Calculated properties

r2SCAN+D3(BJ) predicts that an atomically thin sheet of Zn2PBr (uniaxially strained by +1.5% along a shortest lattice vector) (remark: doubtful) has an electron affinity χ of 3.70 eV.